Computed values

With HSE06 hybrid DFT, we obtain for InLiSi2O6 in C222 a calculated Eg (direct) of 5.602 eV.

Calculations on Ga2O3 in R-3 with HSE06 hybrid DFT yield a calculated Eg (direct) of 4.850 eV. In experiments on Ga2O3 (β, C2/m), the smallest direct gap is 4.9 eV (ARPES).

With r²SCAN+rVV10, we obtain for Rb2CaThO4 in P2/m a calculated Eg (direct) of 3.668 eV.

With DFT-LDA, we obtain for ordered In0.5Al0.5Sb in P-4m2 a calculated Eg (direct) of 0.573 eV.